crystal, symmetry, case, method, remark, result, measured
AgGeP, R3m, in the NaGeP lattice, WC, -, density of states within about 0.2 eV of the Fermi energy 0.323 states/eV per atom; Fermi velocity averaged over the Fermi surface 5.673 10⁵ m/s, -
Mo2Ru3Ir2Rh, Amm2, -, WC, -, density of states within about 0.2 eV of the Fermi energy 0.560 states/eV per atom, -
BaCuZn2Ga, Imm2, -, GGA-PBEsol, -, density of states within about 0.2 eV of the Fermi energy 0.507 states/eV per atom; Hill-averaged shear modulus GH 10.92 GPa; E_VRH 30.75 GPa; direction-averaged ωp 4.301 eV; orientation-averaged ρλ product 17.34 10⁻¹⁶ Ω m²; polycrystalline Poisson's ratio ν (Hill average) 0.407, -
TiMoC, P31m, -, MS1, -, density of states within about 0.2 eV of the Fermi energy 0.602 states/eV per atom, -
ScPt5Si, P4/mmm, -, GGA-PBEsol, -, density of states within about 0.2 eV of the Fermi energy 0.366 states/eV per atom; Hill-averaged shear modulus GH 97.67 GPa; E_VRH 256.6 GPa; C11 336.9 GPa; C12 198.8 GPa; C13 160.2 GPa, -
ZrSi2, Cmcm, -2% (001) biaxial strain, r2SCAN meta-GGA, -, density of states within about 0.2 eV of the Fermi energy 0.191 states/eV per atom; ΔE vs. the undeformed cell 10.96 meV per atom; mean in-plane stress (negative in compression) -5.485 GPa, -
BaSc2Y, P4/mmm, -, r2SCAN meta-GGA, -, "density of states within about 0.2 eV of the Fermi energy 1.964 states/eV per atom; Fermi velocity averaged over the Fermi surface 1.845 10⁵ m/s; direction-averaged ωp 2.583 eV; ħω_p,ab 2.976 eV; Drude plasma energy ħω_p along the c axis 1.518 eV; orientation-averaged ρλ product 16.31 10⁻¹⁶ Ω m²", -
TaNi5, F-43m, -1.2% [111] uniaxial strain, HSEsol, -, density of states within about 0.2 eV of the Fermi energy 0.427 states/eV per atom; ΔE vs. the undeformed cell 1.240 meV per atom; axial stress under uniaxial loading (tensile positive) -3.429 GPa, -
B2 PdAl, -, shear strain of +1.12% between the [110] and [001] directions, DFT-LDA, -, density of states within about 0.2 eV of the Fermi energy 0.316 states/eV per atom; Fermi velocity averaged over the Fermi surface 10.47 10⁵ m/s, -
Hg4SSe3, Pmmm, -, optB86b-vdW, doubtful, density of states within about 0.2 eV of the Fermi energy 0.453 states/eV per atom, -
beta-CoGa, -, pressure: 3 GPa, GGA-PBEsol, -, density of states within about 0.2 eV of the Fermi energy 0.691 states/eV per atom; Fermi velocity averaged over the Fermi surface 2.707 10⁵ m/s; Hill-averaged shear modulus GH 79.81 GPa; E_VRH 213.2 GPa; C11 266.8 GPa; C12 191.0 GPa, -
LiZrSe2, P-3m1, +0.75% [0001] uniaxial strain, HSE06 hybrid DFT, -, density of states within about 0.2 eV of the Fermi energy 0.352 states/eV per atom; Fermi velocity averaged over the Fermi surface 5.949 10⁵ m/s; ΔE vs. the undeformed cell 0.309 meV per atom; axial stress under uniaxial loading (tensile positive) 0.630 GPa, -
TiZn2, P-3m1, on the lattice of ScZn2, vdW-DF3-opt2, -, density of states within about 0.2 eV of the Fermi energy 0.701 states/eV per atom, -
CaZnSn, P63/mmc, -, GGA-PBEsol, -, "density of states within about 0.2 eV of the Fermi energy 0.219 states/eV per atom; direction-averaged ωp 3.170 eV; ħω_p,ab 3.334 eV; Drude plasma energy ħω_p along the c axis 2.812 eV; orientation-averaged ρλ product 35.52 10⁻¹⁶ Ω m²; ρ0λ within the basal plane 32.73 10⁻¹⁶ Ω m²", -
Pb2Ge3C, Cm, pressure: 6 GPa, HSE06 hybrid DFT, -, density of states within about 0.2 eV of the Fermi energy 0.055 states/eV per atom, -
ScPtGa, P-6m2, -, LAK, -, density of states within about 0.2 eV of the Fermi energy 0.522 states/eV per atom; Fermi velocity averaged over the Fermi surface 4.687 10⁵ m/s, -
SrPt2Au3, P6/mmm, -, BEEF-vdW, -, density of states within about 0.2 eV of the Fermi energy 0.350 states/eV per atom; Hill-averaged shear modulus GH 37.59 GPa; E_VRH 100.2 GPa; C11 133.3 GPa; C12 72.23 GPa; C13 75.89 GPa, -
SnP3, Pmm2, in the SnAs3 lattice, HSE06 hybrid DFT, -, density of states within about 0.2 eV of the Fermi energy 0.292 states/eV per atom, -
Cu, Fm-3m, +0.5% biaxial strain in the (110) plane, r2SCAN meta-GGA, -, density of states within about 0.2 eV of the Fermi energy 0.286 states/eV per atom; Fermi velocity averaged over the Fermi surface 11.39 10⁵ m/s; direction-averaged ωp 9.241 eV; orientation-averaged ρλ product 6.592 10⁻¹⁶ Ω m²; ΔE vs. the undeformed cell 0.548 meV per atom; mean in-plane stress (negative in compression) 1.449 GPa, unstrained Cu (Fm-3m): plasma energy 9.3 eV (optical constants)
Co2MnNiB2, Fmm2, +2.25% shear strain between [001] and [100], r2SCAN+rVV10, -, density of states within about 0.2 eV of the Fermi energy 0.298 states/eV per atom; spin polarization near the Fermi level -27.29 %; largest atomic spin magnetic moment 3.154 μ_B; ΔE vs. the undeformed cell 1.994 meV per atom; shear stress component 3.173 GPa, -
Nb2V3Al, R-3m, +2.4% (11-20) biaxial strain, r2SCAN meta-GGA, -, density of states within about 0.2 eV of the Fermi energy 0.994 states/eV per atom; ΔE vs. the undeformed cell 13.03 meV per atom; mean in-plane stress (negative in compression) 5.524 GPa, -
Au4CuAl, Cmmm, -, optB86b-vdW, -, density of states within about 0.2 eV of the Fermi energy 0.310 states/eV per atom, -
NbRuIrMo, Pmmm, on the lattice of NbRuIrCo, SCAN, -, density of states within about 0.2 eV of the Fermi energy 0.849 states/eV per atom; Fermi velocity averaged over the Fermi surface 6.253 10⁵ m/s, -
MgTaAu2, I4/mmm, in the MgTaIr2 lattice, vdW-DF-cx, -, density of states within about 0.2 eV of the Fermi energy 0.518 states/eV per atom; Fermi velocity averaged over the Fermi surface 5.182 10⁵ m/s, -
MoNiAl2, Fm-3m, -, HSE03, -, density of states within about 0.2 eV of the Fermi energy 0.702 states/eV per atom; Fermi velocity averaged over the Fermi surface 5.062 10⁵ m/s, -
rammelsbergite (NiAs2), Pnnm, -, TM, -, density of states within about 0.2 eV of the Fermi energy 0.378 states/eV per atom, -
Mg2Pd3Ga, P-3m1, -, DFT-LDA, -, density of states within about 0.2 eV of the Fermi energy 0.376 states/eV per atom, -
Zr3PtAl3Ge2, P-62m, -, AM05, -, density of states within about 0.2 eV of the Fermi energy 0.816 states/eV per atom, -
ZrCuIn5, P4/mmm, -, GGA-PBEsol, -, density of states within about 0.2 eV of the Fermi energy 0.439 states/eV per atom, -
AgCd, P4/mmm, -, r2SCAN+D3(BJ)-ATM, -, "density of states within about 0.2 eV of the Fermi energy 0.248 states/eV per atom; Fermi velocity averaged over the Fermi surface 15.65 10⁵ m/s; direction-averaged ωp 9.313 eV; ħω_p,ab 9.291 eV; Drude plasma energy ħω_p along the c axis 9.355 eV; orientation-averaged ρλ product 8.855 10⁻¹⁶ Ω m²", -
Hf2TaNbC4, Pmm2, -, GGA-PBEsol, -, density of states within about 0.2 eV of the Fermi energy 0.288 states/eV per atom; Hill-averaged shear modulus GH 211.3 GPa; E_VRH 510.1 GPa; polycrystalline Poisson's ratio ν (Hill average) 0.207; polycrystalline longitudinal sound velocity 6.847 km/s; S-wave velocity of the polycrystalline material 4.161 km/s, -
ZrNi3B, Pm-3m, -, GGA-PBEsol, -, density of states within about 0.2 eV of the Fermi energy 0.932 states/eV per atom, -